Relaxed structures from a DFT study of interstitial O near the interface of amorphous Hf0.5Zr0.5O2 on amorphous SiO2

They can include metastable forms and reference structures, such as a clean host or a free molecule. Learned potentials proposed many of the starting structures, and made any amorphous part.

A periodic cell (Hf20O151Si35Zr20, charge -2), relaxed in r2SCAN:
226
Lattice="11 0 0 0 11 0 0 0 24.4819" pbc="T T T"
O 7.077 3.703 0.053
Si 8.025 2.382 0.205
Hf 8.057 7.343 0.19
Zr 3.341 10.77 0.26
O 0.787 8.718 0.506
O 1.237 3.277 0.559
O 7.057 1.272 0.933
Hf 4.335 7.588 0.943
O 9.337 2.798 1.092
Zr 10.622 4.641 1.208
O 6.259 7.968 1.218
O 1.631 0.274 1.279
Hf 10.834 10.343 1.344
O 9.091 8.734 1.405
O 8.696 5.856 1.537
Zr 7.32 10.119 1.507
O 4.021 0.891 1.893
O 3.477 9.278 1.906
O 9.087 0.169 2.002
Zr 2.265 2.131 2.116
O 0.635 5.922 2.329
O 4.22 3.357 2.531
O 3.438 6.696 2.496
Hf 5.707 1.958 2.771
O 0.24 1.545 2.975
O 7.42 3.025 2.995
O 0.272 9.124 2.992
O 5.906 10.823 2.954
Hf 9.303 1.929 3.154
O 9.831 4.139 3.25
Hf 7.882 5.007 3.3
Hf 1.698 7.632 3.317
O 7.577 9.102 3.306
O 1.656 3.563 3.452
Zr 9.398 8.276 3.457
Zr 3.775 10.465 3.561
Zr 3.971 5.03 3.735
O 5.96 5.494 3.679
O 2.596 1.034 3.957
O 8.259 0.615 4.376
Zr 0.361 5.022 4.428
O 8.434 6.656 4.374
O 10.99 7.15 4.516
O 2.817 8.769 4.513
O 5.411 1.737 4.694
O 2.201 6.011 4.651
Zr 6.781 10.07 4.911
Hf 1.193 2.041 5.047
O 10.038 2.394 5.242
O 4.792 10.161 5.24
O 3.881 3.897 5.397
O 9.307 9.106 5.364
O 7.641 4.43 5.46
O 6.218 8.125 5.536
O 0.352 0.212 5.606
O 4.454 6.303 5.667
O 1.281 3.925 5.887
Zr 6.502 6.173 5.875
Zr 9.266 0.418 6.142
O 10.154 5.314 6.113
Hf 4.202 8.386 6.234
Zr 9.85 7.32 6.332
Hf 4.572 2.242 6.465
O 2.488 1.691 6.643
Zr 9.011 3.611 6.704
Hf 2.77 5.204 6.686
O 7.426 10.589 6.728
O 2.926 9.734 7.141
O 8.314 1.834 7.202
O 8.068 6.808 7.155
O 0.492 8.143 7.216
Zr 1.002 10.163 7.157
O 4.987 0.598 7.611
O 3.178 7.059 7.59
O 5.873 3.127 7.655
O 10.129 10.664 7.873
O 3.369 3.777 8.035
O 1.196 5.576 8.025
O 5.11 8.851 8.001
O 0.031 3.001 8.112
O 5.828 5.881 8.114
Zr 6.899 0.647 8.537
Zr 1.889 2.252 8.601
O 8.778 4.28 8.61
O 1.649 0.217 8.75
Hf 1.596 7.437 8.899
Hf 3.785 10.509 8.946
Hf 7.76 6.116 9.071
Hf 5.105 4.03 9.347
Zr 10.835 4.644 9.312
O 9.778 6.532 9.344
O 7.95 10.05 9.293
Hf 4.822 7.47 9.415
O 3.546 1.549 9.57
O 3.073 8.61 9.656
O 0.299 8.88 9.744
O 8.505 1.416 9.751
Zr 9.892 10.618 9.906
O 6.847 7.604 9.963
O 5.641 10.688 9.979
O 3.796 5.831 10.054
O 6.028 2.321 10.188
O 6.824 4.753 10.277
O 1.44 3.566 10.367
O 1.094 6.224 10.533
Hf 7.977 3.058 10.68
O 10.936 0.969 10.916
O 9.901 3.771 11.011
Zr 7.03 9.44 11.005
Zr 10.393 7.59 11.108
O 4.025 3.666 11.194
O 4.985 8.408 11.345
O 9.197 9.207 11.27
Hf 4.3 1.649 11.47
Hf 2.618 5.061 11.545
O 3.575 10.671 11.488
Hf 0.308 2.587 11.906
O 8.895 6.481 11.998
O 7.398 10.946 12.246
Si 4.071 9.373 12.284
O 2.401 1.916 12.431
O 7.92 2.501 12.559
O 0.486 7.535 12.743
O 5.499 1.6 13.036
O 7.213 8.17 13.043
Si 7.071 1.244 13.134
O 0.962 4.329 13.117
O 3.425 5.901 13.161
O 2.9 8.659 13.159
Si 8.329 7.008 13.387
O 5.176 9.772 13.464
O 0.291 1.823 13.776
Si 1.838 1.4 13.882
O 1.954 10.834 14.139
Si 6.124 8.681 14.175
O 7.628 5.856 14.284
Si 0.056 7.482 14.277
O 9.446 7.727 14.338
O 9.588 4.165 14.454
Si 4.29 6.065 14.494
O 5.306 7.342 14.512
Si 2.256 9.316 14.492
Si 0.199 4.517 14.561
O 7.505 0.937 14.677
O 5.046 4.638 14.738
O 2.74 2.126 15.002
O 0.392 6.072 14.965
O 0.905 8.625 15.038
Si 8.337 4.79 15.276
O 7.012 9.384 15.344
O 3.327 9.254 15.709
Si 7.635 10.833 15.815
O 0.641 3.756 15.926
O 7.191 3.799 15.887
O 3.491 6.311 15.912
Si 5.576 3.898 16.077
O 4.93 2.434 16.343
O 9.165 10.818 16.391
Si 3.389 1.97 16.461
O 8.975 5.567 16.549
O 3.182 0.489 17.041
O 0.307 1.324 16.973
O 6.757 0.254 17.11
Si 0.885 2.847 17.219
Si 3.357 9.909 17.174
Si 4.279 6.209 17.327
O 5.034 4.763 17.364
O 2.487 2.865 17.474
O 5.518 7.243 17.502
Si 9.996 0.562 17.567
O 4.769 9.701 17.874
Si 8.95 5.685 18.142
O 2.334 9.131 18.159
Si 6.168 10.332 18.273
O 9.142 1.712 18.364
O 3.238 6.588 18.51
O 0.174 3.358 18.592
O 10.286 6.433 18.644
O 7.084 9.037 18.616
O 7.739 6.546 18.676
Si 6.509 7.525 18.746
O 10.38 10.491 18.723
O 8.731 4.243 18.825
Si 9.694 3.014 19.169
Si 2.618 7.926 19.214
O 5.992 0.221 19.593
O 1.245 7.527 19.889
Si 10.704 7.155 20.021
O 5.835 7.219 20.182
Si 9.904 10.138 20.234
O 3.587 8.454 20.417
O 9.897 8.528 20.353
O 8.424 10.693 20.562
Si 7.024 0.456 20.797
O 9.68 2.811 20.788
O 7.22 2.041 20.918
O 10.483 6.119 21.25
Si 4.687 7.595 21.25
O 10.914 10.864 21.279
Si 8.367 2.815 21.75
O 3.929 6.283 21.819
O 7.819 4.294 22.079
O 6.324 10.926 22.14
O 5.405 8.476 22.419
Si 0.448 0.317 22.737
O 1.016 1.857 22.704
O 1.054 7.494 22.715
O 5.227 4.238 22.767
Si 10.674 6.579 22.801
O 2.616 4.106 22.882
Si 3.894 5.141 22.991
O 1.747 10.268 23.033
O 8.564 2.038 23.17
Si 6.723 4.632 23.241
Si 6.156 9.709 23.161
O 9.44 7.459 23.284
Si 1.992 2.797 23.631
O 6.836 6.166 23.628
Si 1.616 8.674 23.636
O 10.791 5.343 23.844
O 10.458 0.026 23.947
O 7.538 9.329 23.907
O 3.2 8.597 23.981
O 3.137 1.797 24.197
O 3.956 5.911 24.4
O 5.303 10.258 24.436

A periodic cell (Hf20O151Si35Zr20), relaxed in r2SCAN:
226
Lattice="11 0 0 0 11 0 0 0 24.4819" pbc="T T T"
O 7.079 3.763 0.086
Hf 8.024 7.397 0.142
Si 8.017 2.432 0.21
Zr 3.287 10.792 0.283
O 0.762 8.72 0.467
O 1.217 3.335 0.563
O 7.05 1.31 0.938
Hf 4.315 7.615 0.962
O 9.324 2.859 1.109
Zr 10.639 4.699 1.192
O 6.231 8.01 1.222
O 1.58 0.299 1.311
Hf 10.795 10.328 1.271
O 9.068 8.796 1.353
Zr 7.3 10.156 1.481
O 8.694 5.961 1.558
O 3.999 0.896 1.913
O 9.1 0.216 1.996
O 3.369 9.268 1.989
Zr 2.261 2.185 2.102
O 0.637 5.996 2.327
O 4.235 3.366 2.515
O 3.443 6.738 2.551
Hf 5.697 1.967 2.781
O 0.265 1.719 2.991
O 7.412 3.031 3.019
O 0.223 9.136 2.955
O 5.884 10.824 2.954
Hf 9.302 1.966 3.125
O 9.833 4.205 3.248
Hf 7.876 5.017 3.24
Hf 1.694 7.711 3.321
O 7.569 9.116 3.268
O 1.757 3.685 3.437
Zr 9.366 8.241 3.371
Zr 3.737 10.52 3.573
Zr 3.918 5.027 3.716
O 5.947 5.468 3.67
O 2.571 1.087 3.969
O 8.213 0.632 4.365
Zr 0.379 5.098 4.4
O 8.37 6.653 4.384
O 10.951 7.193 4.498
O 5.303 1.69 4.696
O 2.2 6.077 4.688
O 2.612 8.893 4.675
Zr 6.755 10.061 4.872
Hf 1.154 2.089 5.023
O 10.012 2.403 5.213
O 4.754 10.11 5.229
O 9.247 9.111 5.285
O 3.871 3.886 5.402
O 0.282 0.234 5.483
O 7.651 4.407 5.459
O 6.21 8.127 5.495
O 4.476 6.281 5.662
Zr 6.524 6.168 5.766
O 1.257 3.96 5.868
Zr 9.245 0.399 6.074
O 10.167 5.37 6.111
Hf 4.191 8.34 6.213
Zr 9.783 7.366 6.303
Hf 4.409 2.204 6.449
Zr 9.086 3.655 6.639
O 2.401 1.646 6.657
Hf 2.766 5.155 6.702
O 7.355 10.647 6.734
Zr 1.039 9.999 6.828
O 8.422 1.839 7.223
O 8.036 6.758 7.155
O 0.508 8.038 7.186
O 2.924 9.661 7.314
O 4.912 0.534 7.562
O 3.205 7.007 7.575
O 5.923 2.879 7.68
O 9.96 10.26 7.675
O 0.036 3.067 8.039
O 3.424 3.681 8.019
O 5.156 8.712 7.952
O 1.25 5.553 8.099
O 5.828 5.744 8.181
Zr 6.801 0.965 8.28
O 1.136 0.154 8.429
O 8.806 4.232 8.579
Zr 1.702 2.081 8.716
Hf 1.68 7.445 8.875
Hf 4.03 10.334 8.986
Hf 7.787 6.006 9.051
Hf 5.1 3.991 9.322
Zr 10.848 4.648 9.299
O 9.779 6.505 9.362
Hf 4.927 7.367 9.416
O 3.383 1.25 9.57
Zr 10.312 10.73 9.584
O 8.475 1.089 9.726
O 3.212 8.514 9.716
O 6.073 10.438 9.655
O 0.462 8.921 9.752
O 6.961 7.591 9.898
O 3.835 5.777 10.031
O 5.961 2.174 10.151
O 0.325 1.305 10.332
O 6.879 4.593 10.278
O 1.429 3.638 10.361
O 1.11 6.312 10.586
Hf 7.98 2.869 10.652
O 9.125 9.341 10.708
O 9.843 3.657 10.986
Zr 10.41 7.678 11.028
Zr 7.115 9.394 11.049
O 3.986 3.607 11.108
Hf 4.249 1.641 11.449
O 5.14 8.312 11.375
O 3.888 10.567 11.363
Hf 2.61 5.074 11.495
Hf 0.29 2.576 11.893
O 8.975 6.635 12.062
Si 4.199 9.281 12.285
O 7.298 10.905 12.269
O 2.356 1.806 12.409
O 7.797 2.451 12.53
O 0.366 7.918 12.715
O 10.644 0.925 12.907
O 5.393 1.561 13.039
O 0.975 4.228 13.068
O 3.444 5.877 13.109
O 7.28 8.226 13.119
O 2.961 8.634 13.114
Si 6.966 1.205 13.163
Si 8.397 7.068 13.482
O 5.201 9.736 13.513
Si 1.94 1.328 13.899
O 0.3 1.764 13.957
O 2.035 10.781 14.128
O 7.702 5.882 14.33
Si 0.071 7.599 14.257
Si 6.148 8.666 14.253
O 9.603 4.129 14.365
Si 0.198 4.537 14.497
Si 4.299 6.033 14.459
O 5.342 7.296 14.496
O 9.473 7.8 14.466
Si 2.37 9.263 14.496
O 7.407 0.922 14.693
O 5.051 4.607 14.697
O 0.424 6.107 14.725
O 2.747 2.171 14.976
O 1.034 8.587 15.089
Si 8.383 4.744 15.266
O 6.998 9.382 15.434
O 3.458 9.257 15.692
O 3.445 6.288 15.835
O 0.667 3.814 15.865
O 7.195 3.796 15.864
Si 7.612 10.855 15.865
Si 5.577 3.912 16.066
O 4.904 2.46 16.366
O 9.158 10.905 16.377
Si 3.361 1.997 16.471
O 9.142 5.397 16.536
O 3.069 0.497 16.955
O 0.265 1.42 16.968
O 6.775 0.298 17.17
Si 0.851 2.936 17.204
Si 3.356 9.932 17.159
O 5.05 4.837 17.312
Si 4.176 6.217 17.288
O 2.455 2.912 17.456
O 5.27 7.387 17.538
Si 9.961 0.653 17.576
O 4.72 9.877 17.948
Si 8.895 5.716 18.092
O 2.331 9.079 18.069
O 7.562 6.549 18.262
Si 6.155 10.4 18.34
O 9.116 1.815 18.366
O 3.069 6.484 18.441
O 0.118 3.495 18.543
O 10.135 6.575 18.641
O 7.01 9.054 18.648
Si 6.412 7.545 18.677
O 10.329 10.569 18.721
O 8.673 4.35 18.919
Si 2.568 7.877 19.143
Si 9.664 3.116 19.18
O 6 0.292 19.652
O 1.183 7.589 19.85
Si 10.64 7.236 20.015
O 5.882 7.148 20.16
Si 9.887 10.216 20.243
O 3.606 8.374 20.301
O 9.862 8.611 20.386
O 8.421 10.779 20.615
O 9.694 2.88 20.797
Si 7.024 0.543 20.853
O 7.223 2.129 20.948
O 10.446 6.173 21.228
Si 4.708 7.583 21.193
O 10.945 10.93 21.247
Si 8.385 2.889 21.766
O 3.951 6.308 21.84
O 7.837 4.364 22.117
O 6.313 0.03 22.199
O 5.382 8.554 22.325
Si 0.456 0.361 22.712
O 1.025 1.898 22.708
O 1.056 7.522 22.677
O 5.223 4.252 22.797
Si 10.665 6.621 22.775
O 2.618 4.143 22.899
Si 3.9 5.172 23.01
O 1.749 10.302 23.036
Si 6.103 9.757 23.141
O 8.575 2.101 23.186
Si 6.714 4.671 23.257
O 9.434 7.5 23.274
Si 1.982 2.843 23.64
O 6.791 6.214 23.63
Si 1.612 8.694 23.608
O 10.783 5.392 23.834
O 10.443 0.055 23.901
O 7.485 9.361 23.892
O 3.186 8.627 24.007
O 3.098 1.838 24.265
O 3.946 5.941 24.428
O 5.248 10.264 24.443

A periodic cell (Hf20O151Si35Zr20, charge +1, net moment 1 μB), relaxed in r2SCAN:
226
Lattice="11 0 0 0 11 0 0 0 24.4819" pbc="T T T"
O 7.058 3.77 0.089
Hf 8.004 7.408 0.123
Si 7.993 2.437 0.201
Zr 3.272 10.794 0.273
O 0.731 8.726 0.467
O 1.199 3.344 0.605
O 7.027 1.318 0.94
Hf 4.293 7.61 0.976
O 9.3 2.867 1.107
Zr 10.596 4.707 1.177
O 6.206 8.014 1.229
O 1.577 0.286 1.325
Hf 10.777 10.332 1.281
O 9.047 8.798 1.353
Zr 7.276 10.157 1.473
O 8.685 5.971 1.558
O 3.977 0.897 1.923
O 9.069 0.214 1.998
O 3.347 9.257 2.013
Zr 2.229 2.158 2.113
O 0.63 5.949 2.366
O 4.175 3.37 2.543
O 3.415 6.735 2.583
Hf 5.668 1.975 2.768
O 0.237 1.683 2.974
O 7.383 3.033 3.017
O 0.208 9.118 2.961
O 5.87 10.835 2.96
Hf 9.276 1.961 3.115
O 9.801 4.197 3.25
Hf 7.853 5.016 3.223
O 7.551 9.12 3.271
Hf 1.679 7.713 3.358
Zr 9.34 8.23 3.36
O 1.695 3.615 3.594
Zr 3.736 10.51 3.568
Zr 3.922 5.042 3.738
O 5.929 5.479 3.676
O 2.539 1.047 3.964
O 8.205 0.636 4.375
Zr 0.338 5.086 4.394
O 8.352 6.644 4.379
O 10.936 7.183 4.501
O 5.286 1.703 4.69
O 2.177 6.033 4.742
O 2.587 8.887 4.723
Zr 6.751 10.072 4.871
Hf 1.132 2.015 5.032
O 10.016 2.403 5.205
O 4.746 10.116 5.237
O 9.232 9.096 5.287
O 3.862 3.904 5.433
O 7.628 4.405 5.448
O 0.267 0.187 5.459
O 6.221 8.141 5.517
O 4.475 6.308 5.671
Zr 6.538 6.18 5.773
O 1.259 3.912 5.967
Zr 9.243 0.378 6.077
O 10.177 5.352 6.099
Hf 4.215 8.363 6.241
Zr 9.798 7.377 6.304
Hf 4.43 2.206 6.453
O 2.425 1.623 6.642
Zr 9.059 3.65 6.619
Hf 2.837 5.206 6.741
O 7.353 10.659 6.736
Zr 1.062 9.982 6.816
O 8.472 1.827 7.25
O 8.061 6.745 7.15
O 0.533 8.034 7.179
O 2.927 9.641 7.37
O 4.922 0.546 7.584
O 3.283 7.012 7.642
O 5.956 2.882 7.68
O 9.959 10.224 7.671
O 0.129 3.163 7.837
O 3.446 3.679 8.031
O 5.188 8.736 7.973
O 1.28 5.595 8.071
O 5.858 5.742 8.173
Zr 6.82 0.969 8.296
O 1.112 0.187 8.381
O 8.877 4.246 8.559
Zr 1.76 2.078 8.707
Hf 1.711 7.487 8.887
Hf 4.079 10.329 9.022
Hf 7.813 6.009 9.054
Hf 5.128 3.989 9.335
Zr 10.879 4.707 9.276
O 9.812 6.529 9.345
Hf 4.956 7.367 9.423
O 3.382 1.247 9.576
Zr 10.322 10.747 9.562
O 8.495 1.098 9.739
O 6.113 10.448 9.666
O 3.244 8.516 9.753
O 0.494 8.953 9.752
O 6.995 7.596 9.886
O 3.884 5.769 10.047
O 0.309 1.395 10.232
O 5.973 2.177 10.162
O 1.442 3.669 10.319
O 6.917 4.586 10.266
O 1.128 6.322 10.556
Hf 8.002 2.865 10.682
O 9.155 9.361 10.709
O 9.858 3.692 10.958
Zr 10.428 7.702 11.031
O 3.995 3.604 11.111
Zr 7.147 9.396 11.072
O 5.178 8.316 11.371
O 3.928 10.572 11.355
Hf 4.269 1.645 11.473
Hf 2.636 5.085 11.497
Hf 0.309 2.609 11.86
O 8.976 6.659 12.03
Si 4.227 9.279 12.282
O 7.315 10.922 12.267
O 2.357 1.805 12.382
O 7.814 2.461 12.554
O 0.398 7.88 12.708
O 10.659 0.927 12.809
O 5.411 1.571 13.053
O 0.984 4.232 13.056
O 3.455 5.889 13.103
O 7.298 8.237 13.12
O 2.982 8.634 13.093
Si 6.985 1.208 13.184
Si 8.408 7.066 13.466
O 5.225 9.74 13.507
Si 1.929 1.317 13.872
O 0.283 1.744 13.893
O 2.023 10.769 14.082
O 7.707 5.876 14.297
Si 0.093 7.58 14.257
Si 6.162 8.667 14.261
O 9.608 4.137 14.35
O 9.494 7.785 14.446
Si 0.204 4.53 14.496
Si 4.309 6.038 14.46
O 5.355 7.298 14.49
Si 2.381 9.261 14.476
O 7.425 0.912 14.706
O 5.052 4.608 14.682
O 0.449 6.094 14.735
O 2.732 2.156 14.953
O 1.05 8.582 15.073
Si 8.383 4.746 15.252
O 7.011 9.376 15.443
O 3.471 9.266 15.666
O 7.195 3.794 15.842
O 3.451 6.293 15.83
O 0.66 3.786 15.851
Si 7.627 10.846 15.883
Si 5.577 3.906 16.05
O 4.901 2.45 16.33
Si 3.358 1.988 16.449
O 9.174 10.888 16.386
O 9.129 5.412 16.522
O 3.063 0.49 16.935
O 0.273 1.405 16.969
Si 3.36 9.927 17.141
O 6.792 0.291 17.186
Si 0.855 2.923 17.201
O 5.046 4.824 17.298
Si 4.171 6.205 17.29
O 2.462 2.909 17.436
Si 9.972 0.643 17.585
O 5.26 7.376 17.554
O 4.724 9.877 17.926
O 2.336 9.063 18.041
Si 8.887 5.717 18.084
O 7.549 6.534 18.274
Si 6.153 10.39 18.345
O 9.124 1.806 18.369
O 3.055 6.466 18.435
O 0.126 3.486 18.54
O 10.123 6.582 18.633
Si 6.403 7.534 18.692
O 7 9.043 18.662
O 10.337 10.565 18.737
O 8.68 4.344 18.901
Si 2.561 7.868 19.127
Si 9.668 3.112 19.175
O 5.983 0.28 19.659
O 1.174 7.596 19.837
Si 10.633 7.241 20.006
O 5.873 7.138 20.178
O 3.597 8.368 20.286
Si 9.877 10.216 20.254
O 9.856 8.611 20.4
O 8.41 10.779 20.619
O 9.684 2.887 20.796
Si 7.012 0.544 20.851
O 7.21 2.131 20.939
O 10.445 6.174 21.221
Si 4.69 7.585 21.193
O 10.926 10.936 21.269
Si 8.37 2.894 21.756
O 3.927 6.323 21.861
O 7.817 4.366 22.116
O 6.303 0.043 22.207
O 5.352 8.567 22.328
Si 0.436 0.375 22.727
O 1.001 1.913 22.737
O 1.046 7.532 22.678
O 5.199 4.257 22.804
Si 10.658 6.627 22.763
O 2.592 4.156 22.928
Si 3.879 5.181 23.022
Si 6.081 9.767 23.136
O 1.735 10.317 23.055
O 8.556 2.107 23.182
Si 6.693 4.674 23.252
O 9.423 7.497 23.272
O 6.771 6.216 23.633
Si 1.592 8.702 23.615
Si 1.958 2.858 23.666
O 10.778 5.401 23.833
O 10.429 0.071 23.925
O 7.462 9.362 23.892
O 3.165 8.636 24.028
O 3.07 1.849 24.298
O 3.93 5.941 24.448
O 5.234 10.276 24.451

A periodic cell (Hf20O151Si35Zr20, charge -1, net moment 1 μB), relaxed in r2SCAN:
226
Lattice="11 0 0 0 11 0 0 0 24.4819" pbc="T T T"
O 7.029 3.692 0.074
Si 7.987 2.377 0.212
Hf 8.018 7.335 0.178
Zr 3.28 10.757 0.279
O 0.749 8.683 0.501
O 1.19 3.267 0.573
O 7.031 1.258 0.948
Hf 4.305 7.586 0.946
O 9.294 2.797 1.11
Zr 10.601 4.635 1.21
O 6.227 7.965 1.236
O 1.569 0.262 1.316
Hf 10.784 10.296 1.318
O 9.058 8.717 1.408
O 8.664 5.835 1.525
Zr 7.287 10.108 1.509
O 3.98 0.876 1.912
O 3.413 9.26 1.935
O 9.069 0.157 2.03
Zr 2.229 2.135 2.129
O 0.592 5.941 2.345
O 4.196 3.347 2.529
O 3.426 6.694 2.516
Hf 5.67 1.947 2.782
O 0.216 1.618 3.019
O 7.389 2.997 3.035
O 0.23 9.108 2.992
O 5.887 10.814 2.964
Hf 9.264 1.915 3.168
O 9.81 4.134 3.271
Hf 7.87 4.987 3.26
Hf 1.679 7.644 3.314
O 7.56 9.098 3.31
O 1.653 3.602 3.444
Zr 9.368 8.259 3.471
Zr 3.745 10.471 3.569
Zr 3.951 5.024 3.729
O 5.953 5.445 3.678
O 2.563 1.042 3.998
O 8.232 0.616 4.426
Zr 0.343 5.047 4.425
O 8.4 6.616 4.366
O 10.972 7.167 4.547
O 2.751 8.788 4.548
O 5.296 1.693 4.698
O 2.192 6.024 4.667
Zr 6.769 10.055 4.911
Hf 1.117 2.055 5.031
O 4.777 10.099 5.221
O 9.967 2.395 5.305
O 3.794 3.839 5.375
O 9.236 9.083 5.395
O 0.247 0.208 5.484
O 7.633 4.386 5.523
O 6.229 8.097 5.513
O 4.49 6.216 5.668
O 1.229 3.921 5.883
Zr 6.551 6.152 5.857
O 10.137 5.329 6.132
Zr 9.222 0.433 6.205
Hf 4.213 8.308 6.189
Hf 4.377 2.193 6.436
Zr 9.878 7.35 6.369
O 2.315 1.576 6.709
Zr 9.04 3.644 6.741
Hf 2.754 5.158 6.689
O 7.371 10.65 6.751
Zr 1.108 10.242 6.983
O 8.089 6.816 7.174
O 0.514 8.241 7.194
O 2.947 9.598 7.171
O 8.406 1.845 7.426
O 4.873 0.51 7.507
O 5.843 2.895 7.637
O 3.228 7.001 7.575
O 5.15 8.786 7.937
O 10.26 10.663 7.851
O 3.387 3.736 8.029
O 1.181 5.648 7.974
O 5.921 5.796 8.135
O 0.099 3.073 8.162
Zr 6.686 0.885 8.381
O 1.726 0.065 8.736
O 8.831 4.33 8.671
Zr 1.786 2.114 8.831
Hf 1.657 7.513 8.815
Hf 3.802 10.437 8.943
Hf 7.841 6.16 9.105
Hf 5.173 4.023 9.29
Zr 10.911 4.726 9.304
O 9.865 6.625 9.295
Hf 4.948 7.502 9.414
O 8.14 10.685 9.409
O 3.616 1.519 9.58
O 3.179 8.558 9.683
O 7.005 7.797 9.832
O 0.436 8.928 9.797
O 5.714 10.648 9.814
Zr 10.215 10.738 9.864
O 3.945 5.826 10.009
O 6.281 2.312 10.089
O 9.046 1.511 10.244
O 6.843 4.832 10.347
O 1.515 3.697 10.425
O 0.484 1.276 10.497
O 1.195 6.299 10.471
Hf 8.002 3.201 10.845
Zr 7.188 9.617 10.927
O 4.127 3.66 11.117
O 9.938 3.876 11.076
Zr 10.475 7.65 11.081
O 9.325 9.352 11.184
O 5.123 8.442 11.325
Hf 2.751 5.145 11.443
O 3.659 10.651 11.446
Hf 4.225 1.658 11.531
Hf 0.354 2.704 11.919
O 8.879 6.573 11.865
O 7.341 0.051 12.268
Si 4.158 9.355 12.261
O 2.44 1.956 12.472
O 7.801 2.638 12.69
O 0.529 7.408 12.723
O 7.27 8.243 13.006
O 5.431 1.642 13.073
O 3.47 5.92 13.116
O 2.959 8.624 13.093
Si 7.005 1.313 13.209
O 0.942 4.253 13.233
Si 8.342 7.03 13.3
O 5.19 9.787 13.483
O 0.244 1.648 13.622
Si 1.808 1.346 13.869
O 2.042 10.792 14.05
O 7.648 5.84 14.154
Si 6.171 8.698 14.152
Si 0.084 7.439 14.257
O 9.479 7.702 14.258
Si 2.311 9.271 14.435
O 9.578 4.167 14.528
Si 4.327 6.082 14.461
O 5.369 7.339 14.461
O 7.448 0.962 14.728
Si 0.182 4.51 14.661
O 5.041 4.637 14.692
O 2.603 2.101 15.04
O 0.398 6.068 15.031
O 0.933 8.618 14.955
Si 8.291 4.834 15.258
O 7.04 9.384 15.34
O 3.346 9.212 15.677
Si 7.626 10.834 15.844
O 7.159 3.824 15.858
O 3.526 6.343 15.872
O 0.598 3.73 16.016
Si 5.541 3.884 16.036
O 4.896 2.411 16.249
Si 3.366 1.938 16.449
O 9.165 10.829 16.382
O 8.835 5.695 16.522
O 3.21 0.445 17.003
O 0.318 1.28 17.01
Si 3.364 9.865 17.146
O 6.754 0.217 17.15
Si 0.894 2.798 17.287
O 4.97 4.716 17.326
Si 4.279 6.194 17.306
O 2.501 2.818 17.504
O 5.561 7.167 17.507
Si 9.992 0.53 17.589
O 4.77 9.631 17.853
Si 8.916 5.69 18.125
O 2.319 9.112 18.125
Si 6.155 10.273 18.293
O 9.146 1.673 18.396
O 3.232 6.588 18.475
O 10.265 6.421 18.616
O 7.079 8.985 18.636
O 0.204 3.289 18.673
O 8.758 4.2 18.705
O 10.343 10.431 18.725
O 7.729 6.485 18.807
Si 6.502 7.474 18.786
Si 9.689 2.991 19.178
Si 2.593 7.912 19.19
O 5.951 0.153 19.616
O 1.219 7.503 19.856
Si 10.68 7.129 20.006
O 5.779 7.197 20.202
Si 9.867 10.102 20.242
O 3.541 8.442 20.41
O 9.873 8.494 20.37
O 8.389 10.659 20.579
Si 6.989 0.424 20.809
O 9.621 2.841 20.798
O 7.182 2.012 20.913
O 10.466 6.089 21.237
Si 4.631 7.586 21.26
O 10.88 10.849 21.274
Si 8.307 2.809 21.752
O 3.87 6.28 21.84
O 7.742 4.281 22.087
O 6.288 10.923 22.165
O 5.35 8.471 22.428
Si 0.404 0.304 22.733
O 0.97 1.844 22.715
O 1.016 7.487 22.699
O 5.165 4.227 22.796
Si 10.643 6.56 22.786
O 2.562 4.098 22.901
Si 3.836 5.138 23.01
O 1.705 10.259 23.047
O 8.52 2.039 23.177
Si 6.102 9.7 23.173
Si 6.663 4.619 23.261
O 9.398 7.428 23.271
Si 1.942 2.785 23.641
Si 1.579 8.657 23.629
O 6.779 6.154 23.653
O 10.407 0.003 23.938
O 10.769 5.337 23.85
O 7.489 9.316 23.916
O 3.159 8.593 23.994
O 3.078 1.785 24.228
O 3.898 5.91 24.421
O 5.248 10.241 24.456
